Simulation summary

Crystal; Space group; Case; Functional; Remark; Result
LaB2; I4/mmm; -; r²SCAN; without LO-TO splitting; ω_max(Γ) 1120 cm^-1
PdAu5Al6; C2/m; on the lattice of PdNi5Al6; GGA-PBEsol; -; "average nearest-neighbor distance 2.484 Å; average distance from the Au site to its 8 nearest neighbors 2.511 Å"
WMo; Pmm2; -2.4% uniaxial strain along [010]; rev-vdW-DF2; -; DOS within ~0.2 eV of EF 0.540 states/eV per atom
LaTiSi2; Pmn2_1; -; GGA-PBEsol; -; volume per atom 19.6 Å³ per atom